## non-crystalline In₂O₃, O atom (bonded to 4 In at 2.11 to 2.59 Å) (the lower in coupling of 2 such), pristine, quenched model 4
r²SCAN results
remark: such values missed their lab check; a learned potential made the glass
C_Q(¹⁷O): -3.05 MHz
quadrupolar asymmetry: 0.38

## crystalline InGaZnO₄ (R3m) at a substitutional Zr doping level of 1.4×10²¹/cm³ (In-site fraction 11.1%), ordered uncharged dopants in a crystal with separate gallium and zinc layers, r2SCAN-optimized lattice of the undoped material, spin-orbit effects ignored
TASK on r²SCAN geometries results
remark: the same calculation in HSE06 missed its lab check
calculated E_g(doped) − E_g(undoped), taken between host-like band edges: 0.040 eV